## AlLa<sub>2</sub>Mg (space group P4/mmm, #123)
r²SCAN+SOC results
density of states within about 0.4 eV of the Fermi level: 0.760 states/eV per atom